Simulation summary

SrLaAu3 (110) [Cmcm], slab thickness = 7.9 Å by r2SCAN+SOC -> work function 2.81 eV
Na6S2O9 [I4/mmm], v_O[0] center (6-fold site), supercell size: 34 atoms, reference: pure elements by HSE06 -> formation energy 5.14 eV